Simulation summary

When Pb1 S1 Se1 Zn1 (space group P6$_{3}$mc) (on the lattice of HgZnSSe) is calculated with DFT-HSE06, the mean distance to the nearest neighbour is 2.394 Å and the mean distance from the Pb site to its 4 nearest neighbours is 2.706 Å. We ran DFT-r2SCAN on Bi1 La1 S1 (space group P4/nmm) (-2.4% biaxial strain in the (001) plane, other dimensions held) and found that its mean distance to the nearest neighbour is 2.915 Å, its shortest distance from Bi to its first shell of neighbours is 2.966 Å and its longest distance from Bi to its first shell of neighbours is 2.966 Å.